{"compound": "clean RuAl(110)", "system": "surface Al atom (bonded to 6 Ru and 3 Al, and to Mo of the adsorbate; 0.2 Å below the adsorbate-free surface's top heavy atom) beside intact adsorbed MoOCl4, at a coverage of 1.00/nm²", "method": "RPBE ΔSCF on r²SCAN+rVV10 geometries", "remark": "its lab check passed, but had no case like this; at best metastable, as a reacted form is lower", "Al 2p3/2 CLS relative to the substrate component [eV]": 0.09}
{"compound": "bare α-Al2O3(0001)", "system": "surface Al atom (bonded to 3 O, and to Cl of the adsorbate; 0.2 Å above the adsorbate-free surface's top heavy atom) beside intact adsorbed SiCl4, coverage 0.73 per nm²", "method": "r²SCAN ΔSCF on r²SCAN+rVV10 geometries", "remark": "its lab check passed, but had no case like this; at best metastable, as a reacted form is lower", "Al 2p3/2 CLS relative to the substrate component [eV]": 0.12, "initial-state contribution to the Al 2p3/2 core-level shift relative to the substrate peak [eV]": -0.19, "final-state term of ΔEB(Al 2p3/2) relative to the substrate peak [eV]": 0.31}
{"compound": "clean AlN(10-10)", "system": "surface Al atom (bonded to 3 N, and to Cl of the adsorbate; level with the adsorbate-free surface's top heavy atom) beside intact adsorbed AlMe2Cl, at a coverage of 1.08/nm²", "method": "HSE06 ΔSCF on r²SCAN+rVV10 geometries", "remark": "its lab check passed, but had no case like this; at best metastable, as a reacted form is lower", "Al 2p3/2 CLS relative to the substrate component [eV]": 0.66}
{"compound": "dehydrated amorphous SiO2 with strained, exposed Si sites and 1.4 free OH/nm²", "system": "Al atom (bonded to 2 C and Cl, and to O of the surface) of intact adsorbed AlMe2Cl, at a coverage of 0.69/nm²", "method": "PBEsol ΔSCF on r²SCAN+rVV10 geometries", "remark": "not checked against measurements; one small patch, and a learned potential made the glass; the surface is metastable, as it has a lower form; at best metastable, as a reacted form is lower", "ΔEB(Al 2p3/2) relative to gaseous Me2AlCl (reference Al bound to 2 C and Cl) [eV]": -0.73}
{"compound": "clean NiAl(110)", "system": "surface Al atom (bonded to 6 Ni and 3 Al, and to F of the adsorbate; 0.2 Å above the adsorbate-free surface's top heavy atom) beside reacted ClF3 (split into Cl (on Al and Ni) and 3 × F (on Al)), at a coverage of 1.08/nm²", "method": "RPBE ΔSCF on r²SCAN+rVV10 geometries", "remark": "its lab check passed, but had no case like this; other products may be lower", "Al 2p3/2 CLS relative to the substrate component [eV]": 0.20}